Calculated properties

[B3LYP-D4/C-PCM with no outer waters] aqueous species ZnF3(OH)²⁻, tetrahedral, singlet: d(Zn–F) = 1.953 Å, Zn–OH distance = 1.951 Å